We ran optB86b-vdW on Ir6NbW [P-6m2, no. 187] (-2% uniaxial strain along [0001]) and found that its density of states within about 0.2 eV of the Fermi level is 0.427 states/eV per atom. We ran PW91 on MoB-type tungsten monoboride (-3% biaxial strain in the (001) plane) and found that its density of states within about 0.2 eV of the Fermi level is 0.290 states/eV per atom.